With rev-vdW-DF2, we obtain for As4S3Te3 [Cm] (-1.2% (001) biaxial strain) an energy relative to the unstrained cell of 1.663 meV/atom and a mean in-plane stress, positive in tension of -0.880 GPa. Calculations on Ag5Cu3 [P2/m] (+0.8% (001) biaxial strain) with PET-OMAD-S (machine-learned potential) yield an energy relative to the unstrained cell of 0.783 meV/atom and a mean in-plane stress, positive in tension of 1.059 GPa. Calculations on AsBaHfO8P [Cm] (+2.4% biaxial strain parallel to (100), zero out-of-plane strain) with r²SCAN yield an energy relative to the unstrained cell of 9.318 meV/atom and a mean in-plane stress, positive in tension of 4.246 GPa. Calculations on Bi2Ge3O9 [P6_3/m] (+1% (0001) biaxial strain) with GGA-PBEsol yield an energy relative to the unstrained cell of 0.694 meV/atom and a mean in-plane stress, positive in tension of 0.992 GPa. Calculations on Ag4Ba3CaF4Se2Te2 [I4mm] (+0.8% (001) biaxial strain) with r²SCAN yield an energy relative to the unstrained cell of 0.445 meV/atom and a mean in-plane stress, positive in tension of 0.458 GPa. With SevenNet-l3i5 (machine-learned potential), we obtain for Co6MoTi [P-6m2] (-3% (0001) biaxial strain) an energy relative to the unstrained cell of 25.66 meV/atom and a mean in-plane stress, positive in tension of -12.58 GPa. Calculations on GaIn3S4 [Cm] (-1% (100) biaxial strain) with PET-OMat-S+D3(BJ) (machine-learned potential) yield an energy relative to the unstrained cell of 1.506 meV/atom and a mean in-plane stress, positive in tension of -0.984 GPa. Calculations on CuPt7 [Fm-3m] (+2% (001) biaxial strain) with MEAM (force field) yield an energy relative to the unstrained cell of 7.500 meV/atom and a mean in-plane stress, positive in tension of 3.855 GPa. Calculations on MgZnO2 [P3m1] (+3% uniaxial strain along [11-20], other dimensions held) with GGA-PBEsol yield an energy relative to the unstrained cell of 6.088 meV/atom and a uniaxial stress, positive in tension of 5.663 GPa. Calculations on Pt8Rh [I4/mmm] (+0.75% [001] uniaxial strain) with MACE-MPA-0 (machine-learned potential) yield an energy relative to the unstrained cell of 0.309 meV/atom and a uniaxial stress, positive in tension of 0.855 GPa. With MACE-MPA-0 (machine-learned potential), we obtain for Co2Ir3W [C2/m] (uniaxial ε_[001] = -2.25%, ε_⊥ = 0) an energy relative to the unstrained cell of 9.145 meV/atom and a uniaxial stress, positive in tension of -9.737 GPa. Calculations on AsGa2P [Cm] (+1% (010) biaxial strain) with GGA-PBEsol yield an energy relative to the unstrained cell of 2.204 meV/atom and a mean in-plane stress, positive in tension of 1.637 GPa.